DFT results

Calculations on MgCd2ZnTe4 (Cm) with MACE-MPA-0 (machine-learned potential) yield a mean atomic volume of 34.4 Å³ per atom. Calculations on a (100)-oriented surface of Sn2CGe (Pmn21) (3.9 Å thick) with r²SCAN yield a computed Eg^dir of 1.146 eV. Calculations on PbSiGe2 (Pmm2) with optB86b-vdW yield an average DOS within approximately ±0.4 eV of the Fermi level of 0.112 states/eV per atom. With PBE, we obtain for a (11-20)-oriented surface of AgIn (P-6m2) (8.1 Å thick) an electron work function of 4.14 eV. With rVV10, we obtain for W2Ta2S3Te3Se2 (P3m1) a cell length a of 3.454 Å and a c of 26.55 Å. Calculations on LaAsO4 (I41/amd) with PBE yield an elastic constant C44 of 39.27 GPa, a ν (Hill average) of 0.347, a polycrystalline P-wave velocity of 5.509 km s⁻¹, an isotropic aggregate VS of 2.664 km s⁻¹ and a Debye temperature derived from elastic moduli of 358.4 K. With HSE06@PBE, we obtain for a (010)-oriented surface of Cd3SSeTe (Imm2) (6.6 Å thick) a computed Eg^dir of 1.910 eV. With r²SCAN, we obtain for the neutral H interstitial (H_i) in ZrO2 (Pca21) (supercell size: 24 atoms, chemical potential limit: O-rich) (remark: doubtful: it includes the strain energy of another functional's geometry) a formation energy E_f of 2.64 eV. Calculations on Si2GeO6 (C222) with r²SCAN yield an electron band mass of 0.54 m_e. Calculations on Ag2PAs2Br (Pmn21) with PBE yield a cell length a of 3.719 Å, a lattice constant b of 13.21 Å, a c of 6.321 Å, a crystal density of 5.097 g/cm³, an average distance from each atom to its closest neighbor of 2.485 Å and a minimum distance between any two atoms of 2.344 Å. Calculations on Na substituting for Li (Na_Li) in LiTi2O4 (I41/amd) (site fraction 1/4) with PBE yield an average DOS within approximately ±0.4 eV of the Fermi level of 0.357 states/eV per atom. Calculations on a (11-20)-oriented surface of wurtzite GaSb (P63mc) (12.9 Å thick) with PBEsol yield a surface energy σ of 0.49 J/m^2. With optB88-vdW, we obtain for a neutral S vacancy (next to 3 Ta) in TaMoS4 (P-6m2) (24-atom cell, from the pure elements) (remark: doubtful: it includes the strain energy of another functional's geometry) a formation energy E_f of 2.99 eV. Calculations on a neutral P vacancy (V_P) (next to 3 Al and 1 Ga) in AlGaP2 (P3m1) (32-site supercell, all Δμ = 0 relative to the elemental phases) with PBE (remark: doubtful) yield a formation energy E_f of 3.85 eV. Calculations on HfWVC3 (P3m1) with PBE (remark: without LO-TO splitting) yield a highest phonon wavenumber at q = 0 (without LO–TO splitting) of 649 1/cm. With PBEsol, we obtain for a neutral Pd vacancy in L12 ScPd3 (Pm-3m) (32-atom cell, Pd-rich) a formation energy E_f of 1.96 eV.